DFT results

crystal & space group & case & functional & E$_{vac}$ − E$_{CBM}$ [eV] \\
\hline
antimony(III) sulfide & C2/m & two-dimensional (2D) nanosheet, 1-layer-thick film & PBE+D3 & 4.6 \\
argutite (germanium oxide) & - & (100)-oriented surface, 8.9 Å slab & DFT (r2SCAN) & 5.9 \\